non-crystalline In₂O₃, In atom (bonded to 5 O; 3.63 Å from the defect) at an O vacancy holding two H (charge 0; as two H on metals; the missing O was bonded to 4 In; nearest metals In at 2.0 Å, In at 2.2 Å, In at 2.3 Å, In at 2.6 Å and In at 3.7 Å) by DFT (r2SCAN) (remark: not checked against measurements; a learned potential made the glass; with the core hole its sign may differ) -> initial-state contribution to the In 1s binding energy shift from the average over In atoms in the defect-free film -0.03 eV, ΔE_B(In 1s, initial state) with respect to the same site in the defect-free cell 0.08 eV
amorphous HfO₂ with 6.7 OH per 100 Å² of surface, inhibitor layer of pyridine (bound by pyridine → pyridine*), 1.19 nm² supercell, coverage of 0.8 molecules/nm² by transition-state theory on HSE06-D3(BJ)//r2SCAN+rVV10 (remark: r2SCAN+rVV10 missed its lab check on layers' densities and losses; one patch of a glass that a learned potential made; this layer may not form) -> log10 of the first-order rate constant for molecular desorption in s⁻¹ at 150 °C 0.9, log10 of the first-order rate constant for molecular desorption in s⁻¹ at 250 °C 4.0, log10 of the first-order rate constant for molecular desorption in s⁻¹ at 350 °C 6.1, log10 of the first-order rate constant for molecular desorption in s⁻¹ at 450 °C 7.5
trisilylamine adsorbed on amorphous InGaZnO4 with 6.9 OH per nm², coverage 0.86 per nm², reacted: split into Si3NH8 (on O) and H (on Ga), 1 Si-H bond opened by RPBE-D3//r2SCAN+rVV10 (remark: not checked against measurements; one small patch, and a learned potential made the glass; the surface is metastable, as it has a lower form; other products may be lower) -> reactive adsorption energy relative to the gas-phase molecule (negative = exothermic) -1.93 eV
Ru (P6₃/mmc), randomly distributed O interstitials, c = 6.2/100 per lattice site by DFT-PBEsol -> N(E_F) 0.79 states/(eV atom)
α-cristobalite SiO₂(101) with 4.9 single Si-OH groups per nm², reaction O-HfI3* + H → O-HfI2* + HI (ligand's removal by a hydrogen atom; following O-H* + HfI4 → O-HfI3* + HI; the grafted Hf is bonded to one O and one OH of the surface), 1.63 nm² slab cell by ωB97M-V//r2SCAN+rVV10 (remark: not checked against measurements) -> adsorption energy prior to reaction, negative for binding 0.06 eV, E(separated products) − E(separated reactants) 0.47 eV, reaction energy ΔE, separated reactants → adsorbed products (before desorption) -0.18 eV, product desorption energy 0.65 eV
surface reaction Ti(NH₂)I₃_ads → Ti(NH)I₃_ads + H_ads on TiN(100), N/Ti termination by harmonic transition-state theory on RPBE//rev-vdW-DF2 -> log10 of the forward rate constant in s⁻¹ at 200 °C 0.0, log10 of the forward rate constant in s⁻¹ at 300 °C 2.3, log10 of the forward rate constant in s⁻¹ at 400 °C 3.8, log10 k_b (s⁻¹ per site, unit coverages) at 300 °C 6.4
bare W(110), HfCl4 adsorbed on a full inhibitor layer of acetic acid (bound by AcOH → C2H3O2* + ½ H2; 7.4 per nm²), less one molecule per cell,, 1.48 nm² cell by rev-vdW-DF2//r2SCAN+rVV10 (remark: not checked against measurements; a better pose may have been missed) -> adsorption energy of the intact molecule, negative when bound -0.32 eV
wurtzite GaN with Si on 18.8% of the cation sites and compensating vacancies on 6.25% of the cation sites, stress-free, one quasi-random Ga36Si9N48 cell, lowest unconstrained path found for polarization reversal in 48 formula units by DFT (LDA) (remark: not checked against measurements) -> activation barrier for ferroelectric switching 90.3 meV per formula unit
SiMe3(NEt2) adsorbed on bare θ-TaN(0001), ending in Ta, coverage 1.12 per nm², intact by vdW-DF2 (remark: the same calculation in r2SCAN+rVV10 missed its lab check; the surface is metastable, as it has a lower form; at best metastable, as a reacted form is lower in r2SCAN+rVV10) -> electronic adsorption energy ΔE_ads, exothermic negative -0.53 eV
SiMe3F adsorbed on bare CoSi2(111), ending in a Si-Co-Si trilayer, molecular adsorption, coverage 0.91 nm⁻² by r2SCAN+rVV10 (remark: not checked against measurements) -> electronic adsorption energy ΔE_ads, exothermic negative -0.37 eV
the gas-phase dissociative ionization e⁻ + Si(SiH3)Cl → Si(SiH3) + Cl⁺ + 2 e⁻ by PBE0-D3(BJ)//ωB97X-D3(BJ) (remark: not checked against measurements) -> thermodynamic energy threshold E_thr at 0 K 17.25 eV
Si(111), with one H on each top Si atom, etch step (*Si)SiCl3 + HCl(g) → *SiH + SiCl4(g) (HCl breaking the last Si-Si back bond; once the site has reacted with 2 HCl), 1.15 nm² cell by RPBE//r2SCAN+rVV10 (remark: r2SCAN+rVV10 missed its lab check on barriers; a higher saddle may lie on the way; other bonds change too) -> activation barrier relative to the adsorbed state 2.04 eV, transition state energy with respect to the separated reactants 2.08 eV, E_a,rev (from the adsorbed products) 3.11 eV, effective barrier including desorption, defined as the largest rise from any state to a later state 2.08 eV
AlN, substitutional Co on the Al site, charge-neutral, N↑ − N↓ = 4 by DFT (r2SCAN) -> shortest Co–N distance around Co (×3) 1.94 Å, harmonic cobalt–nitrogen stretch constant for the 3 closest nitrogen atoms 7.1 eV/Å², Co–N distance (4th nearest N atom) 1.97 Å, spring constant along the line from cobalt to the 4th closest nitrogen atom 5.6 eV/Å²
NiSi₂, close-packed ledge of type A, with a fourfold microfacet, on (111)-oriented surfaces, CaF2-type, no reconstruction, vicinal (112) with 8.8 Å wide terraces ending in a complete Si-Ni-Si trilayer, step one trilayer high, 2nd-lowest-energy edge (PBEsol, mid-range μ), minimum edge CN = 5 on Si, +1 Si per period vs. bulk plus terraces, at the Si site with CN = 5 (r_cut = 2.80 Å) by DFT-PBEsol -> outward displacement from the bulk position normal to the vicinal surface -0.26 Å, mean bond strain with respect to the bulk crystal -3.0 %
gaseous PtF5⁺, triplet, cation of: platinum pentafluoride by B2GP-PLYP-D3(BJ)//ωB97X-D3(BJ) (remark: the singlet is spin-contaminated, so the true gap is probably about twice this) -> E_el(S = 0) − E_el(S = 1) 0.16 eV
fifth transition state in the aqueous cleavage of the Ge-O bond of Ge(OH)F2-OGe(OH)3 (a cluster model of GeO2) by H3PO4, 3 further explicit waters, etchant at 1 mol/L, associative path; at this point: Ge-O breaks by B3LYP-D4/C-PCM -> d(Ge–O) for the bond to the leaving group 2.869 Å, imaginary frequency magnitude 41 cm⁻¹
reaction Mo(N(CH3)2)4* → Mo(N(CH3)2)3* + N(CH3)2* on Si-terminated hexagonal MoSi2(10-11) by harmonic transition-state theory on RPBE//rev-vdW-DF2 (remark: the saddle has no imaginary mode on a rigid slab; further bonds break past the saddle) -> log10 k_b (s⁻¹ per site, unit coverages) at 300 °C -2.9, log10 of the reaction probability per gas-surface collision at 300 °C -14.8
isolated neutral Ar–Os diatomic system, state: lowest found, energy reference: free atoms by scalar-relativistic MP2 (remark: not checked against measurements) -> V(r = 0.5 Å) 1851.4 eV, V(r = 0.6 Å) 1025.4 eV, V(r = 0.7 Å) 604.3 eV, V(r = 0.8 Å) 364.0 eV, V(r = 0.9 Å) 222.7 eV
gas-phase ion-pair formation e⁻ + tBuI → tBu⁺ + I⁻ + e⁻, parent molecule: tert-butyl iodide by ωB97M-V//ωB97X-D3(BJ) (remark: not checked against measurements) -> thermodynamic energy threshold E_thr at 0 K 5.90 eV
Ir(111) surface carrying 11.8 adsorbed fluorine atoms per nm², with no termination before adsorption, lateral cell area of 0.76 nm² by r2SCAN+rVV10 (remark: this method missed its lab check on level shifts) -> work function Φ 8.37 eV, work-function difference, modified minus unmodified surface 2.72 eV
O adsorbed on clean diamond C(100)-2×1 with unbuckled dimers, 4.0 atoms/nm², lateral cell area of 1.01 nm² by r2SCAN+rVV10 (remark: a rebuilt layer, which a real surface needn't reach; from a provisional projection; its electronic state is in doubt; r2SCAN+rVV10's magnetism here may be an artefact) -> pre-modification mean ICOHP of the C-C back bonds that survive, at surface C that becomes bonded to 1 added O -11.31 eV, average back-bond ICOHP to C after surface modification (unbroken bonds, surface C with 1 added O) -10.75 eV
a-Si₃N₄ with 4.3 NH₂/nm² and 4.3 NH/nm², dimethylbis(methylcyclopentadienyl)hafnium adsorbed on a full inhibitor layer of acetic acid (bound by AcOH + NH2* → C2H3O2* + NH3; 4.3 per nm²), less one molecule per cell,, 1.16 nm² periodic slab, gas held at 10 Pa by transition-state theory on HSE06-D3(BJ)//r2SCAN+rVV10 (remark: not checked against measurements; crowded by its periodic images; one patch of a glass that a learned potential made; the slab has a lower form; with estimated vibrations) -> common logarithm of the fraction of sites occupied by the intact molecule at equilibrium at 250 °C, disregarding reactions -5.9
gas-phase dissociative electron attachment e⁻ + Hnacnac → CH3NC(CH3)CHC(CH3)NH + CH3⁻, parent molecule: N,N'-dimethyl-2,4-pentanediimine (enamine) by PBE0-D3(BJ)//ωB97X-D3(BJ) (remark: not checked against measurements) -> thermodynamic energy threshold E_thr at 0 K 3.20 eV
α-Al₂O₃ (surface orientation (0001), no adsorbates), ordered monolayer of the carboxylic acid C11H5F17O2 (R-COOH → RCOO* + H*, R = 1H,1H,2H,2H-perfluorodecyl, H* on a surface anion), Γ = 2.04 molecules nm⁻², 2/cell by rev-vdW-DF2 (remark: this kind of calculation missed its lab check; such tilts were far too large; a surface atom has sunk, which raises the work function, and another form may be as low) -> average inclination of the tails to the substrate normal 60.5 deg